Computed values

r²SCAN+rVV10 gives the band of the umbrella of CH3 bonded to Si (3 modes per cell) at the reacting site before the step O-SiMe3* + Sn(NMe2)4 → O-Sn(NMe2)3* + SiMe3(NMe2) (earlier: SiMe3(NMe2) binds at O-H and loses NMe2 as HNMe2) on OH-terminated α-cristobalite SiO2(101) with 4.9 single Si-OH groups per nm² (1.6 nm² cell) (remark: such values missed their lab check in r2SCAN+rVV10) a mean harmonic wavenumber weighted by IR intensity of 1272 cm^-1 and a harmonic wavenumber after deuteration (H → D) of 1013 cm^-1.
optB88-vdW//rev-vdW-DF2 predicts that atomic H adsorbed on Mo(110) precovered with 1.1 PhMe per nm² (1.75 nm² cell) (remark: the same calculation in rev-vdW-DF2 missed its lab check on clean surfaces) has a formation energy referenced to gas-phase H2 of -0.69 eV.
PBEsol ΔSCF on r²SCAN+rVV10 geometries gives a surface O atom (bonded to H and 3 Zn; level with the adsorbate-free surface's top heavy atom) beside the adsorbed product of the step N2H4 → NHNH2* + H* (N2H4 dissociates at a bond to H) on bare w-ZnO(10-10) (coverage 0.75 per nm²) (remark: the product may have lower forms) a binding energy Eb of the oxygen 1s level with respect to the vacuum level of the surface without adsorbates (calibrated to one measured line) of 537.27 eV and a XPS chemical shift of O 1s from the substrate component of 1.66 eV.
r²SCAN with a full core hole predicts that an O atom (of a hydroxyl; neighbours Ga at 1.87 Å (which has 4 O), Ga at 1.99 Å (5 O); H at 0.969 Å; 0.97 Å from the defect) at interstitial H (charge +1; as a hydroxyl; nearest metals Ga at 2.4 Å, Ga at 2.5 Å, Ga at 2.6 Å, Ga at 3.0 Å and Ga at 3.4 Å) in amorphous In-Ga-O with In:Ga = 1:5 (1 eV broadening, energy scale calibrated to ZnO's measured peak) (remark: not checked against measurements; a learned potential made the glass) has an O K-edge absorption intensity at the top of peak 1 of 2 (as a cross section) of 1.78 Mb and an absolute height of the 2nd of 2 peaks in the oxygen K-edge absorption spectrum of 0.76 Mb.
r²SCAN molecular dynamics predicts that the O PKA in ZnGaInO4 (layered, Ga/Zn-ordered structure, axes b < a < c, bonded to 2 Ga and 2 Zn, 182-atom cell at 0 K, kicked along [-0.03 -1 -0.16], 44° from pointing at a bonded neighbour, on a line that passes 0.7 Å from the Ga atom 3.9 Å ahead, one trajectory after a recoil of 17.2 eV) (remark: may be off, as a trajectory didn't conserve energy well) has a closest approach between any two indium atoms in the cell of 3.12 Å, an In–O distance of closest approach in the simulation cell of 1.96 Å, an In–Zn distance of closest approach in the simulation cell of 3.20 Å, a closest approach between any two oxygen atoms in the cell of 1.35 Å, an O–Zn distance of closest approach in the simulation cell of 1.51 Å and a closest approach between any two zinc atoms in the cell of 2.67 Å.
r²SCAN gives dissolved Si in MoP [P-6m2] (rich limits set by the pure elements or spontaneous vacancies, ignoring other compounds) (remark: this method missed its lab check; this route is in doubt) an equilibrium activation energy Q for diffusion via Mo vacancies in the Mo-rich limit, measured from its lowest-energy site of 9.93 eV and a P-rich equilibrium activation enthalpy of diffusion via V_Mo, with its most stable site as the zero of energy of 5.69 eV.
PBEsol on HSE06 geometries predicts that a lanthanum–tantalum defect pair (La_Zr–Ta_Hf) in ordered Hf0.5Zr0.5O2 [Pc] (polar orthorhombic phase, Hf and Zr in alternate (001) planes, charge -1, spin 1/2, about C1 symmetry, nucleus: Zr with 7 O at 2.04 to 2.26 Å, 3.45 Å from the atom with the most spin) has a net spin within the atom's Voronoi cell of 0.026 electrons.
B3LYP-D4/C-PCM with no outer waters predicts that [Ta(C4H3O6)(OH)4]²⁻ dissolved in water (distorted octahedral, singlet, ligand bound by 1 alcohol O and 1 carboxyl O, protonated at alcohol O; ligand, in any protonation state: L-tartrate) has an oxygen–hydrogen bond length for the most positive hydrogen of 0.969 Å, an E_ZPE of 342.5 kJ/mol and a tantalum coordination number (CN) of 6.
HSE06 on r²SCAN geometries gives an O atom (bonded to 4 In; 3.57 Å from the defect) at an O vacancy (charge +2; the missing O was bonded to 4 In; nearest metals In at 2.2 Å, In at 2.4 Å, In at 2.7 Å, In at 2.8 Å and In at 3.5 Å) in a-InGaZnO (In:Ga:Zn = 10:1:1) (remark: such values missed their lab check; a learned potential made the glass) a ¹⁷O quadrupolar coupling constant C_Q of -1.13 MHz.
r²SCAN on HSE06 geometries gives a lanthanum–lithium defect pair (La_Hf–Li_i) in baddeleyite-type HfO2 (charge +2, spin 1, about C1 symmetry, nucleus: O with 1 Li at 2.03 Å, 2 Hf at 2.08 to 2.30 Å, 1 O at 2.22 Å and 1 La at 2.38 Å, with the most spin) (remark: in a test radical the isotropic part was over 25% off the all-electron value) an isotropic ¹⁷O hyperfine constant A_iso of -44.1 MHz and an electron–nuclear dipolar coupling constant T for ¹⁷O (A∥ = A_iso + 2T) of -39.5 MHz.
BEEF-vdW on rev-vdW-DF2 geometries gives an ordered monolayer of the carboxylic acid C7H6O2 (R-COOH → RCOO* + ½ H2, R = phenyl) on bare CoSi2(111), ending in a Si-Co-Si trilayer (remark: this kind of calculation missed its lab check) a more stable of the coverages 3.28 and 4.1 by energy per molecule of 4.10 molecules/nm².
r²SCAN predicts that PdSi [Pnma] (MnP-type structure, axes b < a < c, in shear on (001) along [010], other stresses relaxed) (remark: the structure may change to another form before the highest stress; past the first instability in r2SCAN) has a minimum acoustic wave modulus ρv_min² (17.5% shear strain) of 6.1 GPa, a minimum acoustic wave modulus ρv_min² (21% shear strain) of 18.0 GPa and a minimum acoustic wave modulus ρv_min² (24.5% shear strain) of 13.2 GPa.